Calculated properties

PET-OMAD-S (machine-learned potential) run on KNa2Au3Sb2 (R-3m) finished: arithmetic mean of the Voigt and Reuss shear moduli = 14.52 GPa, VRH-averaged elastic modulus E = 37.44 GPa, C11 = 49.63 GPa, C12 = 23.37 GPa, C13 = 19.90 GPa, C33 = 42.13 GPa
MACE-MPA-0 (machine-learned potential) run on tetragonal GaCoSr (P4/nmm, No. 129) finished: arithmetic mean of the Voigt and Reuss shear moduli = 16.55 GPa, VRH-averaged elastic modulus E = 38.86 GPa, C11 = 77.76 GPa, C12 = 10.96 GPa, C13 = 11.75 GPa, C33 = 13.45 GPa
PET-OMat-S (machine-learned potential) run on orthorhombic In2Tl3P3S3 (Pmm2, No. 25) finished: arithmetic mean of the Voigt and Reuss shear moduli = 13.67 GPa, VRH-averaged elastic modulus E = 35.37 GPa, maximum phonon frequency at Γ (simulation cell) = 316.3 cm-1, energy relative to the composition-weighted average of In5P3S3 and Tl5P3S3 in their Pmm2 forms = 9.423 meV atom⁻¹, Poisson's ratio (Voigt–Reuss–Hill average) = 0.294, longitudinal sound velocity vl (polycrystalline) = 2.956 km/s
PBEsol run on rock-salt MgTe finished: arithmetic mean of the Voigt and Reuss shear moduli = 33.16 GPa, VRH-averaged elastic modulus E = 81.57 GPa, C11 = 100.2 GPa, C12 = 25.43 GPa, C44 = 30.59 GPa, maximum phonon frequency at Γ (simulation cell) = 179.2 cm-1